Relaxed structures from a DFT study of the gas-phase ligand exchange W(CH3)6 + AlH3 → WH(CH3)5 + AlH2(CH3)

They can include metastable forms and fragments. Learned potentials proposed many of the starting structures.

The products' complex (1 Al, 6 C, 21 H and 1 W atoms, singlet), relaxed in ωB97X-D3(BJ):
29
pbc="F F F"
W 0.391 -0.197 -0.347
C 0.972 -2.149 0.336
H 0.258 -2.835 -0.157
H 1.977 -2.386 -0.045
H 0.944 -2.333 1.416
C -3.1 1.114 1.58
H -3.379 1.81 0.769
H -3.484 1.541 2.522
H -3.651 0.176 1.398
C 1.63 0.273 1.42
H 1.722 1.329 1.701
H 2.598 -0.047 0.992
H 1.454 -0.316 2.328
C 1.074 -1.025 -2.23
H 2.162 -1.197 -2.214
H 0.586 -1.991 -2.443
H 0.855 -0.344 -3.069
C -1.566 -0.195 -1.178
H -2.448 0.157 -0.636
H -1.458 0.392 -2.108
H -1.725 -1.248 -1.478
C 1.562 1.464 -1.041
H 2.547 1.103 -1.376
H 1.703 2.303 -0.35
H 1.019 1.828 -1.933
Al -1.164 0.842 1.71
H -0.67 -0.669 1.065
H -0.47 1.248 3.077
H -0.339 1.351 0.294

An intermediate (1 Al, 6 C, 21 H and 1 W atoms, singlet), relaxed in ωB97X-D3(BJ):
29
pbc="F F F"
W -0.053 0.31 -0.103
C 0.355 -2.032 -0.53
H 0.44 -1.732 -1.581
H 1.332 -2.401 -0.194
H -0.321 -2.914 -0.64
C -0.702 1.798 1.312
H -1.685 2.16 0.967
H -0.003 2.649 1.262
H -0.791 1.477 2.356
C 1.217 -0.114 1.665
H 1.84 0.798 1.671
H 1.888 -0.976 1.563
H 0.72 -0.176 2.64
C 1.927 0.227 -0.937
H 2.417 1.188 -0.71
H 2.577 -0.589 -0.6
H 1.817 0.16 -2.035
C -1.783 -0.313 -1.192
H -2.521 0.485 -0.992
H -1.503 -0.239 -2.259
H -2.268 -1.28 -1.013
C -0.125 2.078 -1.347
H 0.057 1.77 -2.392
H 0.644 2.817 -1.077
H -1.106 2.575 -1.312
Al -0.865 -2.04 1.144
H -2.307 -2.644 0.834
H -0.056 -2.663 2.354
H -1.144 -0.381 1.148
